Computed values

Formula & System & Theory & Remark & Result \\
\hline
atomic Br adsorbed on hydroxylated anatase TiO2(001), with 4.7 terminal OH per nm² & areal density of adsorbates: 0.78 nm⁻² & r²SCAN+rVV10 & the real surface's reconstruction is left out & closest bonding distance of adsorbate Br to surface O 2.50 Å; shortest hydrogen bond donated by surface O-H groups, H···Br distance 2.29 Å \\
bare monoclinic HfO2(-111) & N atom (bonded to 2 C and Hf) of intact adsorbed HfCp(NMe2)3, coverage 0.76 per nm² & r²SCAN ΔSCF on r²SCAN+rVV10 geometries & its lab check passed, but had no case like this & nitrogen 1s ionisation energy referred to the adsorbate-free surface's vacuum level after calibration against a single measured line 402.44 eV \\
initially bare Si(100), with buckled dimers (p(2×2)), after adding 10.2 Cl per nm² & one impact of a neutral 25 eV Ar atom, incident along the normal, aimed at a point 0.1 Å from the highest Si atom, on a line that passes 1.85 Å from Cl 1.0 Å above the top and 0.10 Å from Si at the top, slab at 0 K & r2SCAN & not checked against measurements; one trajectory, not a mean & net impact-induced energy change after slab relaxation, counting departed species at rest and taking the unimpacted slab plus free projectile as zero 1.63 eV \\
gaseous CrBr3⁺ & triplet, cation of: chromium tribromide & ωB97X-D3(BJ) & a ground state's spin is unsure & Hirshfeld charge of the chromium atom 0.61 e; least positive Hirshfeld partial charge among the bromine atoms 0.11 e; Hirshfeld charge of the most positive bromine atom 0.17 e; Hirshfeld ρ$_{s}$(Cr) 2.38; min. Hirshfeld spin on one Br atom -0.23; highest bromine atomic spin population (Hirshfeld) -0.08 \\